Simulation summary

When Mg6Pd2Sn (Immm) is calculated with r²SCAN, the imaginary part of the interband dielectric function at 0.5 eV is 115, the imaginary part of the interband dielectric function at 0.75 eV is 72, the imaginary part of the interband dielectric function at 1 eV is 51, the imaginary part of the interband dielectric function at 1.25 eV is 39, the imaginary part of the interband dielectric function at 1.5 eV is 29 and the imaginary part of the interband dielectric function at 2 eV is 17.

When the Ti-Au-Ga compound TiAuGa₂ (Cmcm) is calculated with r²SCAN, the imaginary part of the interband dielectric function at 0.5 eV is 50, the imaginary part of the interband dielectric function at 0.75 eV is 43, the imaginary part of the interband dielectric function at 1 eV is 38, the imaginary part of the interband dielectric function at 1.25 eV is 37, the imaginary part of the interband dielectric function at 1.5 eV is 30 and the imaginary part of the interband dielectric function at 2 eV is 27.

When Pd2PtAg2 (R-3m) is calculated with r²SCAN, the imaginary part of the interband dielectric function at 0.5 eV is 87, the imaginary part of the interband dielectric function at 0.75 eV is 61, the imaginary part of the interband dielectric function at 1 eV is 36, the imaginary part of the interband dielectric function at 1.25 eV is 32, the imaginary part of the interband dielectric function at 1.5 eV is 24 and the imaginary part of the interband dielectric function at 2 eV is 15.

When the Ti-Ta-Co compound Ti₂Ta₂Co (I4/mmm) is calculated with r²SCAN, the imaginary part of the interband dielectric function at 0.5 eV is 79, the imaginary part of the interband dielectric function at 0.75 eV is 58, the imaginary part of the interband dielectric function at 1 eV is 37, the imaginary part of the interband dielectric function at 1.25 eV is 27, the imaginary part of the interband dielectric function at 1.5 eV is 26 and the imaginary part of the interband dielectric function at 2 eV is 22.

When the Sc-Mo-Al compound ScMoAl₂ (Immm) is calculated with r²SCAN, the imaginary part of the interband dielectric function at 3 eV is 21 and the imaginary part of the interband dielectric function at 5 eV is 8.4.

We ran r²SCAN on Hf3PtAu2Zn3 (P-62m) and found that its imaginary part of the interband dielectric function at 0.5 eV is 50, its imaginary part of the interband dielectric function at 0.75 eV is 42, its imaginary part of the interband dielectric function at 1 eV is 24, its imaginary part of the interband dielectric function at 1.25 eV is 18, its imaginary part of the interband dielectric function at 1.5 eV is 17 and its imaginary part of the interband dielectric function at 2 eV is 25.

We ran r²SCAN on nickel aluminum germanide (Ni₆AlGe) (P4/mmm) and found that its imaginary part of the interband dielectric function at 3 eV is 8.4 and its imaginary part of the interband dielectric function at 5 eV is 7.5.

We ran r²SCAN on the Hf-Cu-Zn compound HfCuZn₄ (P4/mmm) and found that its imaginary part of the interband dielectric function at 0.5 eV is 59, its imaginary part of the interband dielectric function at 0.75 eV is 50, its imaginary part of the interband dielectric function at 1 eV is 32, its imaginary part of the interband dielectric function at 1.25 eV is 34, its imaginary part of the interband dielectric function at 1.5 eV is 21 and its imaginary part of the interband dielectric function at 2 eV is 15.

We ran r²SCAN on the Ir-Cu compound Ir₃Cu (R3̄m) and found that its imaginary part of the interband dielectric function at 3 eV is 16 and its imaginary part of the interband dielectric function at 5 eV is 7.0.

We ran r²SCAN on copper zinc germanide (Cu₆Zn₅Ge) (P2/m) and found that its imaginary part of the interband dielectric function at 3 eV is 11 and its imaginary part of the interband dielectric function at 5 eV is 6.7.

We ran r²SCAN on barium indium germanide (Ba₂In₂Ge) (C2/m) and found that its imaginary part of the interband dielectric function at 0.5 eV is 26, its imaginary part of the interband dielectric function at 0.75 eV is 14, its imaginary part of the interband dielectric function at 1 eV is 15, its imaginary part of the interband dielectric function at 1.25 eV is 18, its imaginary part of the interband dielectric function at 1.5 eV is 17 and its imaginary part of the interband dielectric function at 2 eV is 14.

When the Sr-Ni-Ir-Zn compound Sr₂NiIrZn₆ (R3̄m) is calculated with r²SCAN, the imaginary part of the interband dielectric function at 0.5 eV is 59, the imaginary part of the interband dielectric function at 0.75 eV is 34, the imaginary part of the interband dielectric function at 1 eV is 19, the imaginary part of the interband dielectric function at 1.25 eV is 17, the imaginary part of the interband dielectric function at 1.5 eV is 15 and the imaginary part of the interband dielectric function at 2 eV is 11.

We ran r²SCAN on the Ir-Cu-Zn compound Ir₅CuZn₆ (Cmmm) and found that its imaginary part of the interband dielectric function at 3 eV is 12 and its imaginary part of the interband dielectric function at 5 eV is 5.5.

When the Ca-Pd-Sn compound Ca₈PdSn₂ (C2/m) is calculated with r²SCAN, the imaginary part of the interband dielectric function at 3 eV is 7.8 and the imaginary part of the interband dielectric function at 5 eV is 4.3.

When the Cu-Zn-Ga compound Cu₅Zn₄Ga (P4/mmm) is calculated with r²SCAN, the imaginary part of the interband dielectric function at 3 eV is 12 and the imaginary part of the interband dielectric function at 5 eV is 5.6.

We ran r²SCAN on Mg3CuAg4 (I4/mmm) and found that its imaginary part of the interband dielectric function at 3 eV is 6.2 and its imaginary part of the interband dielectric function at 5 eV is 2.9.

When the Sr-Mg-Ag compound Sr₃Mg₂Ag₄ (C2/m) is calculated with r²SCAN, the imaginary part of the interband dielectric function at 0.5 eV is 101, the imaginary part of the interband dielectric function at 0.75 eV is 46, the imaginary part of the interband dielectric function at 1 eV is 24, the imaginary part of the interband dielectric function at 1.25 eV is 16, the imaginary part of the interband dielectric function at 1.5 eV is 12 and the imaginary part of the interband dielectric function at 2 eV is 7.2.

When the Ba-Ir compound BaIr₂ (P6/mmm) is calculated with r²SCAN, the imaginary part of the interband dielectric function at 0.5 eV is 20, the imaginary part of the interband dielectric function at 0.75 eV is 13, the imaginary part of the interband dielectric function at 1 eV is 10, the imaginary part of the interband dielectric function at 1.25 eV is 11, the imaginary part of the interband dielectric function at 1.5 eV is 12 and the imaginary part of the interband dielectric function at 2 eV is 16.

We ran r2SCAN+rVV10 on rubidium silver bromide (RbAg₂Br₆) (C2/m) and found that its imaginary part of the interband dielectric function at 0.5 eV is 2.4, its imaginary part of the interband dielectric function at 0.75 eV is 0.44, its imaginary part of the interband dielectric function at 1 eV is 1.2, its imaginary part of the interband dielectric function at 1.25 eV is 1.3, its imaginary part of the interband dielectric function at 1.5 eV is 3.2 and its imaginary part of the interband dielectric function at 2 eV is 1.3.

We ran r2SCAN+rVV10 on barium indium arsenide (BaIn₂As) (P4mm) and found that its imaginary part of the interband dielectric function at 0.5 eV is 0.04, its imaginary part of the interband dielectric function at 0.75 eV is 4.2, its imaginary part of the interband dielectric function at 1 eV is 14, its imaginary part of the interband dielectric function at 1.25 eV is 13, its imaginary part of the interband dielectric function at 1.5 eV is 13 and its imaginary part of the interband dielectric function at 2 eV is 15.

When La5SnTe4 (I4/m) is calculated with r2SCAN+rVV10, the imaginary part of the interband dielectric function at 3 eV is 4.9 and the imaginary part of the interband dielectric function at 5 eV is 8.1.

When the Ta-Fe-In compound TaFe₄In (F4̄3m) is calculated with r²SCAN, the imaginary part of the interband dielectric function at 3 eV is 17 and the imaginary part of the interband dielectric function at 5 eV is 8.3.

When SrMg₂GeSi (I4mm) is calculated with r²SCAN, the imaginary part of the interband dielectric function at 0.5 eV is 8.6, the imaginary part of the interband dielectric function at 0.75 eV is 6.2, the imaginary part of the interband dielectric function at 1 eV is 6.6, the imaginary part of the interband dielectric function at 1.25 eV is 7.4, the imaginary part of the interband dielectric function at 1.5 eV is 14 and the imaginary part of the interband dielectric function at 2 eV is 17.

We ran r2SCAN+rVV10 on silver telluride (Ag₃Te₂) (P4mm) and found that its imaginary part of the interband dielectric function at 0.5 eV is 41, its imaginary part of the interband dielectric function at 0.75 eV is 9.0, its imaginary part of the interband dielectric function at 1 eV is 6.3, its imaginary part of the interband dielectric function at 1.25 eV is 7.5, its imaginary part of the interband dielectric function at 1.5 eV is 7.3 and its imaginary part of the interband dielectric function at 2 eV is 3.5.